Q: What does HSE06 on r2SCAN geometries give for a Zn atom (bonded to 4 O; 3.12 Å from the defect) at an O vacancy holding one H (charge -1; as H on metal; the missing O was bonded to 1 In and 3 Zn; nearest metals Zn at 1.5 Å, Zn at 1.9 Å, In at 2.2 Å, Zn at 2.7 Å and Zn at 2.9 Å) in amorphous In-Zn oxide (In:Zn = 1:3) (remark: such values missed their lab check; a learned potential made the glass; it may ionize in a larger cell; metals trap two of the electrons, and in HSE06 such forms are almost never as stable as charge +1)?
A: The quadrupole coupling C_Q of ⁶⁷Zn is -16.2 MHz.

Q: What does HSE06 on r2SCAN geometries give for a Zn atom (bonded to 3 O; 3.77 Å from the defect) at an O vacancy (charge +2; the missing O was bonded to 4 Zn; nearest metals Zn at 2.1 Å, Zn at 2.4 Å, Zn at 2.6 Å, Zn at 3.0 Å and Ga at 3.2 Å) in amorphous gallium-zinc oxide (1:5 Ga:Zn) (remark: such values missed their lab check; a learned potential made the glass; includes a lasting rearrangement of the glass)?
A: The quadrupole coupling C_Q of ⁶⁷Zn is 54.7 MHz.

Q: What does LAK on r2SCAN geometries give for a Zn atom (neighbours O at 1.94, 2.01 and 2.04 Å; H at 1.66 Å; nearest metal Zn at 2.73 Å; 1.66 Å from the defect) at an O vacancy holding two H (charge 0; as two H on metals; the missing O was bonded to 4 Zn; nearest metals Zn at 1.9 Å, Zn at 1.9 Å, Zn at 2.3 Å, Zn at 2.4 Å and Zn at 3.1 Å) in amorphous indium-zinc oxide (1:5 In:Zn) (remark: such values missed their lab check; a learned potential made the glass)?
A: The quadrupole coupling C_Q of ⁶⁷Zn is 9.7 MHz and the field-gradient asymmetry η is 0.82.

Task: estimate the HSE06 on r2SCAN geometries result for a Zn atom (bonded to 4 O; to 5 O without the defect; 3.59 Å from the defect) at an O vacancy holding two H (charge 0; as two H on metals; the missing O was bonded to 1 Ga and 3 Zn; nearest metals Ga at 1.7 Å, Zn at 2.2 Å, Zn at 2.4 Å, Zn at 2.5 Å and Zn at 3.3 Å) in amorphous gallium-zinc oxide (1:2 Ga:Zn) (remark: such values missed their lab check; a learned potential made the glass; includes a lasting rearrangement of the glass).
Answer: quadrupole coupling C_Q of ⁶⁷Zn -19.4 MHz

Q: What does r²SCAN give for a Zn atom (neighbours O at 1.99, 2.00 and 2.00 Å; H at 1.74 Å; nearest metal Zn at 2.91 Å; 1.74 Å from the defect) at an O vacancy holding one H (charge +1; as H on metal; the missing O was bonded to 2 In and 2 Zn; nearest metals Zn at 1.9 Å, In at 2.1 Å, In at 2.2 Å, Zn at 2.7 Å and Zn at 3.4 Å) in amorphous indium-zinc oxide (1:2 In:Zn) (remark: such values missed their lab check; a learned potential made the glass; includes a lasting rearrangement of the glass)?
A: The quadrupole coupling C_Q of ⁶⁷Zn is -15.1 MHz and the field-gradient asymmetry η is 0.81.

Task: estimate the r²SCAN result for a Zn atom (bonded to 4 O; 3.67 Å from the defect) (the lower in coupling of 2 such) at interstitial H (charge -1; as H on metal; nearest metals Zn at 1.7 Å, Zn at 1.9 Å, Zn at 2.0 Å, Zn at 3.1 Å and Zn at 3.4 Å) in amorphous In-Ga-Zn-O (In:Ga:Zn = 1:3:6) (remark: such values missed their lab check; a learned potential made the glass; usually not the lowest form at this charge; includes a lasting rearrangement of the glass).
Answer: quadrupole coupling C_Q of ⁶⁷Zn 13.8 MHz and field-gradient asymmetry η 0.71

Q: What does r²SCAN give for a Zn atom (bonded to 5 O; to 6 O without the defect; 3.68 Å from the defect) at interstitial H (charge -1; as H on metal; nearest metals Zn at 1.7 Å, Zn at 1.7 Å, Ga at 2.6 Å, Ga at 3.0 Å and Zn at 3.4 Å) in amorphous gallium-zinc oxide (1:1 Ga:Zn) (remark: such values missed their lab check; a learned potential made the glass; the structure isn't a minimum in HSE06; usually not the lowest form at this charge)?
A: The quadrupole coupling C_Q of ⁶⁷Zn is -31.2 MHz and the field-gradient asymmetry η is 0.43.

Q: What does HSE06 on r2SCAN geometries give for a Zn atom (bonded to 4 O; 3.93 Å from the defect) at an O vacancy (charge +2; the missing O was bonded to 2 In and 2 Zn; nearest metals Zn at 2.1 Å, In at 2.3 Å, In at 2.3 Å, Zn at 2.4 Å and Zn at 3.5 Å) in amorphous In-Ga-Zn-O (In:Ga:Zn = 2:1:3) (remark: such values missed their lab check; a learned potential made the glass; the sign means little, as η is near 1)?
A: The quadrupole coupling C_Q of ⁶⁷Zn is -17.3 MHz.